When Ti3Cu4 in I4/mmm is calculated with HISS, the magnetic moment per atom is 0.09 μB/atom. We ran MS-B86bl on rhombohedral NaLi2AlF6 in R-3, No. 148 and found that its average volume per atom is 11.1 Å^3/atom. We ran PBEsol on tetragonal Ta7Pt in I4/mmm, No. 139 (uniaxial strain ∥ [100]: -1%) and found that its lowest zone-centre optic mode frequency (negative when imaginary) is 103.9 cm^-1. We ran PBEsol on tetragonal BaAlCuAs2 in I-4m2, No. 119 and found that its C33 is 101.8 GPa, its C44 is 23.37 GPa, its ν (Hill average) is 0.292, its polycrystalline P-wave velocity is 4.202 km s⁻¹, its aggregate shear-wave velocity V_S is 2.277 km s⁻¹ and its θ_D from elastic constants is 272.8 K. We ran PBEsol on monoclinic LaNiAl in C2/m, No. 12 (remark: without LO-TO splitting) and found that its ω_max(Γ) is 316 cm^-1. When Ba3CaTa2O9 in P-3m1 is calculated with PBEsol (remark: without LO-TO splitting), the ω_max(Γ) is 822 cm^-1. We ran AM05 on monoclinic SrZrPb2O7 in C2, No. 5 and found that its theoretical band gap E_g is 0.75 eV. We ran SevenNet-0 (machine-learned potential) on hexagonal Nb3Mo3Ge2Si in P-62m, No. 189 and found that its arithmetic mean of the Voigt and Reuss shear moduli is 36.65 GPa, its modulus of elasticity (Hill average) is 102.4 GPa, its C11 is 219.5 GPa, its C12 is 147.1 GPa, its C13 is 145.7 GPa and its C33 is 178.1 GPa. We ran r2SCAN on SrAgZnGa in R3m (on the lattice of SrPdZnGa) and found that its average nearest-neighbor distance ⟨d_NN⟩ is 2.763 Å and its average nearest-neighbor distance at the 6-coordinate Ag site is 2.694 Å. We ran mBEEF on Ca4As2BrI in R-3m and found that its formation energy per atom is -1.67 eV atom⁻¹. When orthorhombic BeHgZnTe3 in Imm2, No. 44 is calculated with GAM, the lowest zone-centre optic mode frequency (negative when imaginary) is 28.30 cm^-1. We ran r²SCAN+rVV10 on tetragonal LaCo2Ga2 in I4/mmm, No. 139 and found that its electronic density of states near the Fermi level (within about 0.2 eV) is 0.470 states/eV per atom. We ran PET-OMat-S (machine-learned potential) on orthorhombic CdHg4Se5 in Imm2, No. 44 and found that its average volume per atom is 30.6 Å^3/atom. When Cd2HgZnSe4 in Cm (-1.6% biaxial strain in the (001) plane) is calculated with r2SCAN, the lowest zone-centre optic mode frequency (negative when imaginary) is 20.03 cm^-1. We ran GW (G₀W₀@HSE06) on tetragonal Pb5S2Se3 in I4/mmm, No. 139 and found that its theoretical band gap E_g is 0.79 eV. We ran r²SCAN+D3(BJ) on cubic Sc2Hf2O7 in Fd-3m, No. 227 and found that its average volume per atom is 11.9 Å^3/atom. We ran r²SCAN+rVV10 on rhombohedral GeAs2Te4 in R-3m, No. 166 (remark: without LO-TO splitting) and found that its ω_max(Γ) is 200 cm^-1. When tetragonal BeAu2SiS4 in I-4, No. 82 is calculated with PET-OMat-S (machine-learned potential), the average volume per atom is 19.2 Å^3/atom. When InAlS3 in R32 is calculated with PET-OMAD-S (machine-learned potential), the lowest zone-centre optic mode frequency (negative when imaginary) is 87.34 cm^-1. When wurtzite carborundum is calculated with AM05, the theoretical direct band gap is 3.870 eV. Measurements on SiC (3C, F-43m) find a smallest direct gap of 6.0 eV (298 K). We ran HSE12 on hexagonal Zr2InN in P63/mmc, No. 194 (biaxially strained by +2% in the (11-20) plane) (remark: without LO-TO splitting) and found that its ω_max(Γ) is 534 cm^-1. We ran PET-OMAD-S (machine-learned potential) on LaY2AlN in P4/mmm and found that its formation energy per atom is -0.85 eV atom⁻¹. We ran HISS+SOC on L12 titanium trialuminide and found that its theoretical band gap E_g is 0.00 eV. Experimentally, TiAl3 (phase not stated) has a band gap of 0 eV (metallic, no gap). When orthorhombic InGa3Al2P6 in C222, No. 21 is calculated with PBEsol, the lowest zone-centre optic mode frequency (negative when imaginary) is 81.36 cm^-1, the orientationally averaged electronic relative permittivity ε_r,∞ is 9.901, the orientation-averaged phonon thermal conductivity at 300 K is 30.07 W/mK, the Tr(κ_L)/3 at 300 K with zero isotopic mass variance is 30.47 W/mK and the direction-averaged n(0) is 3.147.